surface-bound NO on the mixed N/Ti-terminated (100) plane of TiN, in-plane cell area 1.07 nm² / RPBE//rev-vdW-DF2 (remark: not checked against measurements; a forced packing, past saturation) / integral adsorption energy per adsorbate at 17.7 nm⁻² (negative if bound) -0.34 eV
substitutional Pb on the S site in freestanding 2H-WS₂ monolayer / dielectric-dependent range-separated hybrid r2SCAN / favoured charge state q for EF in the middle of the gap 0.00 e / highest accessible stable charge state q 1 e / lower end of the range of stable charges -1 e
amorphous Al₂O₃ film surface with an areal OH density of 7.2/nm², tricarbonyl(cycloheptatriene)molybdenum adsorbed on a full inhibitor layer of (dimethylamino)trimethylsilane (bound by SiMe3(NMe2) + H* → SiC3H9* + C2H7N; 2.7 per nm²), 1.11 nm² periodic slab, gas held at 10 Pa / transition-state theory on HSE06-D3(BJ)//r2SCAN+rVV10 (remark: not checked against measurements; one patch of a glass that a learned potential made; the slab has a lower form; with estimated vibrations) / log10(equilibrium coverage) of the molecularly adsorbed species at 250 °C, as a fraction of sites and with reactions neglected -6.5
4H-carborundum [P6₃mc], substitutional gallium impurity at the silicon site, 4H polytype, charge 0, spin 1/2, on the hexagonal site of Si, about C1 symmetry, nucleus: Si with 4 C at 1.85 to 1.89 Å, 1.85 Å from the atom with the most spin / HSE06 hybrid DFT / N↑ − N↓ in the atom's Voronoi cell 0.000 electrons / PAW-sphere s spin population of the atom -0.002 electrons / p-orbital spin population in the atom's PAW sphere -0.003 electrons / d contribution to the site's PAW-sphere spin magnetisation 0.005 electrons
nucleophilic attack by F⁻(aq) on the SiON model cluster Si(NH₂)₂(OH)-OSiH₃ with rupture of the Si–O bond, 3 extra explicit H2O, [etchant] = 1 M, associative pathway / r2SCAN-D4/SMD//B3LYP-D4 (remark: this method missed its lab check) / reactant-complex free energy at 25 °C, referenced to the free reactants 14.6 kJ/mol / Gibbs free energy of the first transition state (Si-F bond formation) relative to the separated reactants at 25 °C 49.6 kJ/mol / Gibbs free energy of the intermediate (adduct) relative to the separated reactants at 25 °C 21.6 kJ/mol / Gibbs free energy of TS2 (Si–O bond cleavage) relative to the separated reactants at 25 °C 56.2 kJ/mol / relative Gibbs energy of the post-reaction complex (25 °C, separated reactants as zero) 2.4 kJ/mol
Mn impurity in a Σ7 [-111](321) symmetric tilt boundary of FCC Rh, on Rh sites, solute coverage 3.7 atoms/nm² / DFT-LDA / local magnetic moment on the Mn solute 2.92 μ_B
a-In–Ga–Zn–O with cation ratio In:Ga:Zn = 5:1:3, Ga atom (bonded to 4 O; 3.77 Å from the defect) at interstitial H (charge -1; as a hydroxyl; nearest metals Zn at 2.5 Å, Zn at 2.6 Å, Zn at 2.6 Å, In at 2.9 Å and In at 2.9 Å) / r2SCAN meta-GGA (remark: such values missed their lab check; a learned potential made the glass; metals trap two of the electrons, and in HSE06 such forms are almost never as stable as charge +1; includes a lasting rearrangement of the glass) / C_Q (e²qQ/h) of ⁷¹Ga -3.8 MHz / EFG asymmetry parameter η 0.42
bulk GaF3 [R-3c], etch reaction GaF3(s) + HCOOH(g) → GaF2(HCOO)(g) + HF(g) / r2SCAN+rVV10 / energy of the overall reaction per atom removed 2.46 eV
hexagonal La2O3 [P-3m1], C on O's site next to a vacancy of O, in the lowest form on its migration path / r2SCAN meta-GGA (remark: a rival form or path lies close; not checked against measurements) / lowest principal value of the force dipole tensor at defect charge q = 0 (positive when it dilates the crystal) 3.2 eV / intermediate eigenvalue of the elastic dipole tensor in charge state 0 (positive for lattice expansion) 7.1 eV / highest principal component of the elastic dipole tensor, P_max (charge state 0, positive for expansion of the host) 8.1 eV
aqueous cleavage of the Si-O bond of Si(OSi(OH)3)2(OH)-OSi(OH)3 (a cluster model of SiO2) by acid hydrolysis with H3O⁺, 3 extra explicit H2O, [etchant] = 1 M, associative pathway / ωB97M-V/SMD//B3LYP-D4 (remark: this method missed its lab check; the change with temperature is unreliable; probably too high, as the hydronium must stay beside the bond) / Gibbs free energy barrier at 80 °C (largest rise from the reactants or any preceding minimum) 106.0 kJ/mol / log10 of the pseudo-first-order Eyring rate constant per bond in s⁻¹ at 80 °C and 1 mol/L etchant -2.8 / Gibbs free energy barrier at 160 °C (largest rise from the reactants or any preceding minimum) 125.0 kJ/mol / log10 of the pseudo-first-order Eyring rate constant per bond in s⁻¹ at 160 °C and 1 mol/L etchant -2.1
gas-phase reaction Ir(dmae)3 → Ir(dmae)2 + dmae, dmae: 2-dimethylaminoethoxo / ωB97M(2)//PBE0-D3(BJ) (remark: not checked against measurements; the functionals disagree widely) / reaction enthalpy for bond cleavage at 298 K 244.5 kJ/mol
a-In–Ga–Zn–O with cation ratio In:Ga:Zn = 4:2:3, In atom (with a share of the trapped electrons; neighbours O at 2.10, 2.18, 2.21 and 2.37 Å; nearest metal Ga at 3.13 Å; 1.67 Å from the defect) at an O vacancy (charge 0; the missing O was bonded to 2 In, 1 Ga and 1 Zn; nearest metals In at 1.7 Å, Zn at 1.9 Å, In at 2.5 Å, Ga at 2.6 Å and Zn at 3.5 Å) / r2SCAN ΔSCF (remark: not checked against measurements; a learned potential made the glass; it may ionize in a larger cell) / In 3d core-level shift (CLS) from the mean In binding energy in the pristine film -0.87 eV